{"formula": "one Ti atom on free-standing graphene with a single C vacancy under 2% biaxial tensile strain", "case": "where it lands", "xc": "r²SCAN+rVV10", "remark": "this method missed its lab check", "magnitude of z relative to the sheet midplane [Å]": 1.20}
{"formula": "lone indium adatom on suspended monolayer graphene with a subnanometre one-ring pore (six C atoms removed) whose 6 edge atoms are each capped by one fluorine atom", "case": "at the transition state for passing through", "xc": "r²SCAN+rVV10", "magnitude of z relative to the sheet midplane [Å]": 2.47, "Bader charge of In [e]": 0.79, "Hirshfeld moment on In [μB]": 0.03, "total magnetization [μB]": 1, "minimum In–F distance [Å]": 2.23, "deformation energy, E_def, of the 2D sheet [eV]": 1.35}
{"formula": "lone niobium atom on a free-standing one-layer 1H-MoSe2 membrane with a small pore of two neighbouring missing Se columns", "case": "at its deepest site", "xc": "r²SCAN+rVV10", "magnitude of z relative to the sheet midplane [Å]": 0.20, "Bader charge of Nb [e]": 1.21, "Hirshfeld moment on Nb [μB]": 0.02, "total magnetization [μB]": 1, "minimum Nb–Mo distance [Å]": 2.48, "minimum Nb–Se distance [Å]": 2.58}
{"formula": "lone tantalum atom on a free-standing one-layer 1H-MoS2 membrane with a small pore of two neighbouring missing S columns", "case": "where it lands", "xc": "r²SCAN+rVV10", "remark": "this method missed its lab check", "magnitude of z relative to the sheet midplane [Å]": 1.61}
{"formula": "single Cu adatom on free-standing pristine graphene under 2% biaxial tensile strain", "case": "where it lands", "xc": "r²SCAN+rVV10", "remark": "this method missed its lab check", "magnitude of z relative to the sheet midplane [Å]": 2.05}
{"formula": "one Fe atom on free-standing monolayer h-BN with a single B vacancy", "case": "where it lands", "xc": "r²SCAN+rVV10", "remark": "this method missed its lab check", "magnitude of z relative to the sheet midplane [Å]": 1.07}
{"formula": "lone gold atom on a free-standing one-layer 1H-MoSe2 membrane with a small pore of two neighbouring missing Se columns", "case": "at the transition state for passing through", "xc": "r²SCAN+rVV10", "magnitude of z relative to the sheet midplane [Å]": 3.43, "Bader charge of Au [e]": 0.04, "Hirshfeld moment on Au [μB]": 0.03, "total magnetization [μB]": 1, "minimum Au–Se distance [Å]": 2.40, "deformation energy, E_def, of the 2D sheet [eV]": 0.53}
{"formula": "Cd adatom on free-standing graphene with a divacancy having 4 edge C atoms substituted by O", "case": "at the transition state for passing through", "xc": "r²SCAN+rVV10", "magnitude of z relative to the sheet midplane [Å]": 2.11, "Bader charge of Cd [e]": 0.31, "minimum Cd–O distance [Å]": 2.37, "deformation energy, E_def, of the 2D sheet [eV]": 2.88}
{"formula": "lone magnesium atom on a free-standing one-layer 1H-MoSe2 membrane with a small pore of two neighbouring missing Se columns", "case": "at its deepest site", "xc": "r²SCAN+rVV10", "magnitude of z relative to the sheet midplane [Å]": 1.99, "Bader charge of Mg [e]": 1.54, "Hirshfeld moment on Mg [μB]": 0.00, "total magnetization [μB]": 0, "minimum Mg–Se distance [Å]": 2.59, "minimum Mg–Mo distance [Å]": 2.73}
{"formula": "one Bi atom on free-standing pristine monolayer 1H-MoSe2", "case": "at the transition state for passing through", "xc": "r²SCAN+rVV10", "magnitude of z relative to the sheet midplane [Å]": 1.39, "Bader charge of Bi [e]": 0.61, "Hirshfeld moment on Bi [μB]": 0.14, "total magnetization [μB]": 1, "minimum Bi–Se distance [Å]": 2.57, "minimum Bi–Mo distance [Å]": 2.73}
{"formula": "single Pb atom on freestanding pristine monolayer HfS2 in the 1T phase", "case": "where it lands", "xc": "r²SCAN+rVV10", "remark": "this method missed its lab check", "magnitude of z relative to the sheet midplane [Å]": 3.35}
{"formula": "one Cl atom on free-standing monolayer h-BN with a single B vacancy", "case": "at the transition state for passing through", "xc": "r²SCAN+rVV10", "separation from the middle plane of the host sheet [Å]": 0.60, "Bader charge on Cl [e]": 0.52, "magnetic moment in the PAW sphere of Cl [μB]": 0.00, "distance from the guest Cl to the nearest N atom in the sheet [Å]": 1.69, "maximum displacement d_max of any atom in the sheet [Å]": 0.81, "membrane deformation energy [eV]": 1.24}
{"formula": "single Cd atom on freestanding pristine monolayer 1H-TaS2", "case": "where it lands", "xc": "rev-vdW-DF2", "remark": "the same calculation in r2SCAN+rVV10 missed its lab check", "magnitude of z relative to the sheet midplane [Å]": 3.61}
{"formula": "single W atom on freestanding pristine monolayer HfS2 in the 1T phase", "case": "at the transition state for passing through", "xc": "r²SCAN+rVV10", "magnitude of z relative to the sheet midplane [Å]": 0.00, "Bader charge of W [e]": 0.56, "Hirshfeld moment on W [μB]": 0.00, "total magnetization [μB]": 0, "minimum W–S distance [Å]": 2.36, "minimum W–Hf distance [Å]": 2.56}
{"formula": "one Ir atom on free-standing pristine monolayer 1T-PtSe2", "case": "where it lands", "xc": "r²SCAN+rVV10", "remark": "this method missed its lab check", "magnitude of z relative to the sheet midplane [Å]": 1.62}
{"formula": "Sn single atom on pristine GaS monolayer, free-standing", "case": "at the transition state for passing through", "xc": "r²SCAN+rVV10", "magnitude of z relative to the sheet midplane [Å]": 1.17, "Bader charge of Sn [e]": 0.11, "Hirshfeld moment on Sn [μB]": 0.00, "total magnetization [μB]": 0, "minimum Sn–Ga distance [Å]": 2.59, "deformation energy, E_def, of the 2D sheet [eV]": 5.69}